First-principles data

DFT-r2SCAN predicts that Na5SiP3 (space group P21/c) has a computed band gap of 1.67 eV.